With HSE, we obtain for Tc on Hf's site in monoclinic HfO2 (P21/c) (net spin 1 μB at charge -2 and 0 μB at charge -3) (remark: one charge is never the lowest (negative U); a lower electronic state was found; the carrier changes its orbital on the way; one vibration describes it poorly; such barriers missed their lab check, and real ones can be far lower) a classical electron trapping barrier from configuration-coordinate potential energy curves, defect charge -2 before capture of 0.31 eV and a Marcus activation energy for electron capture by the defect in charge state -2 of 0.18 eV.